[v2-sregTM] Pd7 Ta1 [C2/m, No. 12], neutral V_Pd defect (next to 10 Pd and 2 Ta), 32-atom cell: density of electronic states g(E) within roughly 0.4 eV on either side of the Fermi level = 0.577 states/eV per atom
[PBEsol] Au2 Cu4 Pt3 [C2/m, No. 12]: density of electronic states g(E) within roughly 0.4 eV on either side of the Fermi level = 0.500 states/eV per atom
[vdW-DF3-opt2] K2AuBr4 [P4/mmm]: density of electronic states g(E) within roughly 0.4 eV on either side of the Fermi level = 0.303 states/eV per atom
[HISS] Ga4 In4 Mg1 [I4/mmm, No. 139], neutral Heᵢ defect, 27-atom cell (remark: doubtful): density of electronic states g(E) within roughly 0.4 eV on either side of the Fermi level = 0.320 states/eV per atom
[optB88-vdW] Ca4 Sc1 Te8 Y3 [R3̄m, No. 166], Zr_Y defect, 1 in 6: density of electronic states g(E) within roughly 0.4 eV on either side of the Fermi level = 0.472 states/eV per atom
[r2SCAN] Se5 Sr1 Y4 [R3̄m, No. 166]: density of electronic states g(E) within roughly 0.4 eV on either side of the Fermi level = 0.397 states/eV per atom
[TM] Ir5 Ta4 [I4/mmm, No. 139]: density of electronic states g(E) within roughly 0.4 eV on either side of the Fermi level = 0.641 states/eV per atom
[PBEsol] Co7NiCu4 [P3m1], Pd substituting for Co (site 4 of 7), 14.3% Pd: density of electronic states g(E) within roughly 0.4 eV on either side of the Fermi level = 0.792 states/eV per atom, spin polarisation in the vicinity of the Fermi level = -45.09 %, net spin magnetisation per cell = 10.4 μ_B, max. atomic spin moment m_s = 1.769 μ_B
[r2SCAN+D3(BJ)] Hf5 Se9 Te1 [P3m1, No. 156], Br_Se defect (site 1 of 9), 1 in 27: density of electronic states g(E) within roughly 0.4 eV on either side of the Fermi level = 0.215 states/eV per atom
[PBEsol] Bi1 P2 Te3 Y6 [P1̄, No. 2], Gd_Y defect (next to 1 Bi, 2 P and 3 Te), 1 in 18: density of electronic states g(E) within roughly 0.4 eV on either side of the Fermi level = 0.419 states/eV per atom, spin polarisation in the vicinity of the Fermi level = -21.64 %, net spin magnetisation per cell = 6.923 μ_B, max. atomic spin moment m_s = 6.914 μ_B
[r2SCAN+rVV10] MnPd14Ga [P4/mmm], neutral Pd vacancy (site 5 of 5), 32-atom cell: density of electronic states g(E) within roughly 0.4 eV on either side of the Fermi level = 1.043 states/eV per atom, spin polarisation in the vicinity of the Fermi level = -7.28 %, max. atomic spin moment m_s = 4.287 μ_B
[LDA] In3 O2 Y9 [P3̄m1, No. 164]: density of electronic states g(E) within roughly 0.4 eV on either side of the Fermi level = 0.789 states/eV per atom
[PBEsol] PdAu3In2 [C2/m], Ag substituting for Au (next to 8 Au, 3 In and 1 Pd), 1 in 18: density of electronic states g(E) within roughly 0.4 eV on either side of the Fermi level = 0.312 states/eV per atom
[r2SCAN-L] B2 Rh3 Y1 [P6/mmm, No. 191]: density of electronic states g(E) within roughly 0.4 eV on either side of the Fermi level = 0.383 states/eV per atom
[r2SCAN] N4 O1 Ti8 [P4̄m2, No. 115], P_N defect (site 2 of 3), 1 in 8: density of electronic states g(E) within roughly 0.4 eV on either side of the Fermi level = 0.607 states/eV per atom
[HISS] La4 N2 Sb1 [P2₁/m, No. 11], neutral V_Sb defect, 28-atom cell: density of electronic states g(E) within roughly 0.4 eV on either side of the Fermi level = 0.545 states/eV per atom